DFT results

Crystal; System; Method; Remark; Quadrupole coupling C_Q of ¹⁷O [MHz]; Field-gradient asymmetry η
a-InGaZnO4; "O atom (bonded to 1 In and 2 Ga; 3.98 Å from the defect) at interstitial H (charge -1; as H on metal; nearest metals Ga at 1.7 Å, Zn at 1.7 Å, Ga at 3.0 Å, In at 3.3 Å and Ga at 3.4 Å)"; DFT (r2SCAN); "such values missed their lab check; a learned potential made the glass; the structure isn't a minimum in HSE06; usually not the lowest form at this charge"; 4.53; 0.31